DFT results

We ran LAK on r²SCAN geometries on a Zn atom (bonded to 4 O; 2.50 Å from the defect) at an O vacancy holding two H (charge +2; as one H on metal and a hydroxyl; the missing O was bonded to 1 In, 1 Ga and 1 Zn; nearest metals Ga at 1.6 Å, Zn at 2.0 Å, Zn at 3.0 Å, In at 3.0 Å and In at 3.6 Å) in low-density a-InGaZnO4 (ρ = 5.24 g/cm³) (remark: such values missed their lab check; a learned potential made the glass) and found that its ⁶⁷Zn quadrupolar coupling constant C_Q is -15.8 MHz.
When the reaction SiHF* → SiF* + H* on Si-terminated Mo3Si(110) is calculated with r²SCAN+rVV10//rev-vdW-DF2 (remark: not checked against measurements), the reaction energy E_rxn, non-interacting separate adsorbates is 0.26 eV.
When an O atom (bonded to 1 In and 3 Zn at 1.99 to 2.37 Å) in In-Ga-Zn oxide (amorphous, 1:1:4 metal atomic ratio) (defect-free, quenched sample 4) is calculated with r²SCAN (remark: such values missed their lab check; a learned potential made the glass), the C_Q(¹⁷O) is -2.85 MHz and the η (EFG) is 0.80.
When a shorted ferroelectric capacitor with P4mm PbTiO3(001) meeting the terminal Rh plane of RhAl(001) at both interfaces (17 cation planes thick, ending in TiO2, CsCl-type RhAl strained to fit the film, abrupt single-domain model) is calculated with r²SCAN+rVV10 (remark: not checked against measurements), the electrode ε2 (lower principal value, matched to film, tensile +) is -7.8 % and the principal strain ε_max of the electrode constrained to the film lattice (negative if compressive) is -7.8 %.
We ran ωB97X-D3(BJ) on gaseous CF2BrI (name: bromodifluoroiodomethane) and found that its F-C-I bond angle is 110 deg.
We ran GGA-PBEsol on the band of the O-H stretch of weakly hydrogen-bonded OH bonded to two Al (one mode per cell) at the reacting site after the step O-H* + O-HfCl3* → (O)2HfCl2* + HCl (earlier: HfCl4 binds at O-H and loses Cl as HCl) on hydroxylated α-Al2O3(0001) (15.3 bridging OH/nm²) (1.4 nm² cell) (remark: not checked against measurements; the product may have lower forms; rough, from few k-points) and found that its infrared band strength per cell, summed over the two in-plane axes is 270 km/mol.
We ran CCSD(T)//ωB97X-D3(BJ) on the gas-phase dissociative electron attachment e⁻ + BH3(NMe3) → BH2(NMe3) + H⁻ (remark: not checked against measurements) and found that its reaction threshold energy from thermochemistry at 0 K is 3.61 eV.
When chromium-doped tetragonal ZrO2 (space group P42/nmc) with Cr on 6.25% of its cation sites and compensating vacancies on 1.56% of its O sites (stress-free, one quasi-random Zr30Cr2O63 cell) is calculated with r²SCAN+rVV10, the ECN(Cr) is 5.4, the average bond distance of Cr to its bonded neighbors is 1.982 angstrom, the ECN(Zr) is 6.5, the average bond distance of Zr to its bonded neighbors is 2.146 angstrom, the ECN(O) is 3.2 and the average bond distance of O to its bonded neighbors is 2.133 angstrom.
When the gas-phase dissociative ionization e⁻ + Ru(C2Me2)(CO)3 → Ru(C2Me2)(CO)2⁺ (rearranged) + CO + 2 e⁻ (C2Me2: 2-butyne) is calculated with ωB97M-V//ωB97X-D3(BJ) (remark: not checked against measurements; far from the other functionals), the reaction threshold energy from thermochemistry at 0 K is 8.35 eV.
When a surface O atom (bonded to H and Si, and to Al of the adsorbate; donating an H bond to O; 0.2 Å below the adsorbate-free surface's top heavy atom) beside the adsorbed product of the step O-AlMe2* + O3 → O-AlMe(CH2-OOOH)* (earlier: AlMe3 monomer binds at O-H and loses Me as CH4) on α-cristobalite SiO2 (101) with silanol number αOH = 4.9 nm⁻² (single silanols) (coverage 0.61 per nm²) is calculated with PBEsol ΔSCF on r²SCAN+rVV10 geometries (remark: its lab check passed, but had no case like this; the product may have lower forms), the O 1s XPS peak position on a binding-energy scale zeroed at the adsorbate-free surface's vacuum level and calibrated with one measured line is 539.69 eV and the ΔBE(O 1s) vs. the substrate peak is 1.75 eV.
We ran r²SCAN + Boltzmann transport with a constant mean free path on CsCl-type CaCd (r2SCAN structure) (remark: not checked against measurements) and found that its orbital contribution to the transverse MR ratio (3-axis avg., B·λ = 100 T·nm) is 1.7 %, its orbital contribution to the transverse MR ratio (3-axis avg., B·λ = 1000 T·nm) is 30 %, its ordinary (orbital) longitudinal magnetoresistance averaged over three axes at a field–mean-free-path product of 100 T nm is 0.33 % and its ordinary (orbital) longitudinal magnetoresistance averaged over three axes at a field–mean-free-path product of 1000 T nm is 5.0 %.
We ran CCSD(T)//PBE0-D3(BJ) on the gas-phase reaction SbH2(NMe2) → SbH + HNMe2 (remark: not checked against measurements; the products need a change of spin) and found that its enthalpy of activation at 298 K (one step) is 159.8 kJ mol⁻¹.
We ran RPBE on rescaled r²SCAN geometries on a free-standing 1.12 nm thick (10-10) film of MoP (space group P-6m2) (8 atomic layers, unlike faces with the top one P-terminated, with 9.7 N atoms/nm² adsorbed in an ordered layer on the top face, 300 K, current along [0001]) (remark: not checked against measurements) and found that its ballistic electrical conductance per unit width with a rigid -0.2 eV shift of the Fermi level is 10.3 G₀/nm, its ballistic electrical conductance per unit width with a rigid -0.1 eV shift of the Fermi level is 10.7 G₀/nm, its ballistic electrical conductance per unit width with a rigid +0.1 eV shift of the Fermi level is 9.33 G₀/nm and its ballistic electrical conductance per unit width with a rigid +0.2 eV shift of the Fermi level is 8.64 G₀/nm.
We ran ωB97M-V//ωB97X-D3(BJ) on the gas-phase dissociative ionization e⁻ + C2HF5 → CHF2CF2⁺ + F + 2 e⁻ (parent molecule: pentafluoroethane) and found that its reaction threshold energy from thermochemistry at 0 K is 14.19 eV.
We ran DD-r²SCAN on a Co-for-Hf substitution (CoHf) in monoclinic hafnium(IV) oxide (space group P21/c) (net spin 3 μB at charge +2 and 2 μB at charge +1, in a metastable form at charge +1) (remark: the same atoms are lower as another defect; the spin is unsure; such values missed their lab check) and found that its E_rel (q = +2, from the q = +1 geometry) is 1.06 eV, its electron–phonon coupling strength (Huang–Rhys factor) in charge state +2, from the geometry of charge state +1 is 36, its effective phonon energy ħΩ in charge state +2, along the +2/+1 configuration coordinate is 23 meV, its E_rel (q = +1, from the q = +2 geometry) is 1.04 eV, its electron–phonon coupling strength (Huang–Rhys factor) in charge state +1, from the geometry of charge state +2 is 36 and its effective phonon energy ħΩ in charge state +1, along the +2/+1 configuration coordinate is 23 meV.
When C54 TiSi2(001) with one adsorbed O atom per cell (157 Å² surface cell, with a the shortest axis and c the longest) is calculated with r²SCAN (remark: the bare face reconstructs in this cell), the mean length of the Si–O bonds joining the added atoms to the substrate is 1.68 angstrom and the mean length of the Ti–O bonds joining the added atoms to the substrate is 1.88 angstrom.
We ran r²SCAN on an In atom (neighbours O at 2.11, 2.16, 2.17, 2.21 and 2.46 Å; nearest metal Zn at 3.02 Å; 2.11 Å from the defect) at an O vacancy (charge +1; the missing O was bonded to 3 In and 1 Zn; nearest metals Zn at 1.9 Å, In at 2.1 Å, In at 2.2 Å, In at 2.8 Å and Zn at 3.0 Å) in In-Ga-Zn oxide (amorphous, 5:1:3 metal atomic ratio) (remark: a learned potential made the glass; it may ionize in a larger cell; this form is never the stable one in HSE06) and found that its s contribution to the local spin moment in the PAW sphere is 0.051 electrons, its on-site p spin magnetisation within the PAW radius is 0.030 electrons and its local d spin magnetization in the PAW sphere is 0.008 electrons.
When the gas-phase reaction AlMe2Cl(CO) → AlMe2Cl + CO is calculated with PBE0-D3(BJ), the Al-C bond distance to the departing ligand in the reactant complex is 2.231 angstrom, the total WMBO to the leaving ligand is 0.45, the inverse compliance constant of the breaking bond is 42 N/m, the q_Bader(LG), reactant (LG = leaving group) is -0.04 e and the electronic dissociation energy to unrelaxed fragments is 50 kJ mol⁻¹.
When P21/c ZrO2 with 6.25% of the cations replaced by Y, charge-balanced by O vacancies at 1.56% site concentration (clamped to the polar phase's (001) plane at 0% biaxial strain, in its own lowest orientation, one quasi-random Zr30Y2O63 cell) is calculated with GGA-PBEsol (remark: not checked against measurements), the mean static dielectric constant at fixed strain is 20.1, the clamped static out-of-plane κ for the long axis along the film normal and the 2-fold axis in the film plane is 17.1, the tr(ε∞)/3 is 5.22, the smallest principal component of the clamped static dielectric tensor is 16.8, the intermediate principal static dielectric constant at constant strain is 21.3 and the highest principal static relative permittivity at constant strain is 22.2.
We ran GGA-PBEsol on substitution of Si by Ti at the coherent interface formed by C54 TiSi2(001) and the O-terminated (0001) surface of α-quartz SiO2 (one antisite atom per 0.59 nm², matched at 1:1 surface cells, rotated by 0.1°, SiO2 strained by -2.9% and -3.4%, with a the shortest axis and c the longest) (remark: not checked against measurements; an idealized interface, with no sites tried inside the SiO2; the antisite atom relaxes over 1 Å off that site) and found that its solute segregation energy to the energetically preferred site from a substitutional site in bulk TiSi2 (negative if bound) is -2.46 eV.
When a free-standing (101) slab of nonpolar orthorhombic (Pbcn) Hf0.5Zr0.5O2 with 7 cation layers (indexed on a 4.9 × 5.7 × 5.2 Å cell, Hf and Zr in alternate planes, bare) is calculated with HSE06 on r²SCAN+rVV10 geometries (remark: not checked against measurements), the E_surf (mean of both faces) is 1.5 J/m^2, the energy difference E − Em (m: bulk monoclinic P21/c phase) is 647.8 meV per cation, the bulk energy of the parent phase with respect to monoclinic P21/c bulk is 84.1 meV per cation and the absolute vacuum-level difference between the two surfaces is 0.00 eV.
When the etch step (*Si)SiH3 + H(g) → *Si• + SiH4(g) (H• breaking the last Si-Si back bond; once the site has reacted with 2 H2) on Si0.5Ge0.5(100)-2×1 with one H saturating the dangling bond of each dimer atom (at a site with one Si that starts bonded to H at 1.48, H at 1.49, H at 1.49 and Si at 2.35 Å, whose 2.35 Å bond breaks, 1.22 nm² cell) is calculated with r²SCAN+rVV10 (remark: may include the relief of strain in an etched pit; one random arrangement of the alloy), the outward dipole difference per cell, μ_final − μ_initial, between the surfaces after and before the step, with any gaseous product desorbed is 0.02 e Å.
When HCOOH adsorbed on Mo(110) precovered with 7.1 F per nm² (1.12 nm² cell) is calculated with rev-vdW-DF2 (remark: this method missed its lab check on clean surfaces; the layer rearranges into a higher form than its reference, and a lower one may exist), the surface binding energy of the adsorbate, Eb (negative if bound) is -1.36 eV and the coverage-induced change in adsorption energy from the clean surface (positive if weaker) is 0.33 eV.
When Mn grain boundary diffusion along the Σ9 (221)[1-10] symmetric tilt boundary in fcc Cu is calculated with GGA-PBEsol (remark: the same calculation in r2SCAN missed its lab check; may depend on the cell's width), the barrier to manganese migration by an interstitial or interstitialcy mechanism along [1-10] is 0.49 eV and the barrier to manganese migration by an interstitial or interstitialcy mechanism along [11-4] is 0.86 eV.